Simulation summary

With PBEsol, we obtain for interstitial C at the asymmetric 35.4° grain boundary (1 -4 1)/(-11 -4 5) (Σ27) in fcc Rh (site ranked 1 of 129 from the most stable by a learned potential, 1.09 solute atoms per nm²) (remark: not checked against measurements) an energy of segregation from the most favorable bulk Rh site (negative for exothermic segregation) of -1.14 eV.